Q: What does HSE give for Cu2HgSnSSe3 (space group Cm, No. 8)?
A: The ΔHf is -0.4 eV/atom.

Task: estimate the rigid-ion Morse (force field) result for ordered Mg0.4Zn0.6O (space group I-4m2, No. 119).
Answer: elastic constant C44 63.59 GPa, νH 0.385, longitudinal acoustic velocity (polycrystalline average) 6.366 km/s, polycrystalline transverse sound velocity 2.756 km/s and Debye temperature from elastic constants 406.6 K

Task: estimate the r²SCAN-L result for the barium silver silicide BaAg2Si2 (space group I4/mmm, No. 139) (fixed BaAg2Ge2 cell).
Answer: computed energy band gap 0.0 eV

Task: estimate the GGA-PBEsol result for the cesium potassium sodium fluoride Cs2KNa3F6 (space group C2, No. 5).
Answer: lowest optical-branch frequency at the BZ center (negative for an imaginary mode) 48.92 cm^-1, ε∞ (isotropic average) 2.160 and orientationally averaged refractive index in the long-wavelength limit 1.470